PtCaBaAs2 (No. 4) by r2SCAN => density 6.60 g/cm³, energy above competing phases 68 meV/atom, cohesive energy 4.25 eV/atom